| compound | space group | case | functional | lowest optical phonon at the zone centre (negative if imaginary) [cm⁻¹] |
|---|---|---|---|---|
| Pb3HgSe4 | R-3m | - | PET-OMat-S (machine-learned potential) | 16.58 |
| zinc-blende gallium bismuthide | - | -2% (110) biaxial strain | RPBE | 168.3 |